First-principles data

Within r2SCAN meta-GGA, amorphous Sn_1Zn_1O_x (remark: a learned potential made the glass) is found to have an average bonded Sn-O interatomic distance of 2.081 angstrom and an average bonded Zn-O interatomic distance of 2.031 angstrom.